[HSE06 on r2SCAN geometries] amorphous InGaZnO4, O atom (bonded to 3 Ga; 3.18 Å from the defect) at interstitial H (charge -1; as a hydroxyl; nearest metals Ga at 2.4 Å, Ga at 2.6 Å, Zn at 2.9 Å, In at 2.9 Å and Zn at 3.0 Å) (remark: such values missed their lab check; a learned potential made the glass; it may ionize in a larger cell; metals trap two of the electrons, and in HSE06 such forms are almost never as stable as charge +1; includes a lasting rearrangement of the glass): oxygen-17 quadrupolar coupling C_Q = 5.75 MHz